DFT-r2SCAN gives TiTa3C4 (space group Pm-3m) a net moment of 0.00 μB/atom. DFT-r2SCAN predicts that ScHo3O6 (space group R-3) (remark: 4f moments left out) has a net moment of 0.00 μB/atom. DFT-r2SCAN gives IrFe15 (space group Pm-3m) a net moment of 2.56 μB/atom. r2SCAN+U+rVV10 predicts that γ-FeO2H (space group Cmcm) has a net moment of 0.00 μB/atom. r2SCAN+U+rVV10 gives ferberite (WFeO4) a net moment of 0.00 μB/atom. DFT-r2SCAN gives Zr3Ba4O10 (space group I4/mmm) a net moment of 0.00 μB/atom. r2SCAN+rVV10 gives BaBi2O6 (space group P-31m) a net moment of 0.00 μB/atom. r2SCAN+rVV10 gives Cu2ZnSiTe2Se2 (space group C2) a net moment of 0.00 μB/atom.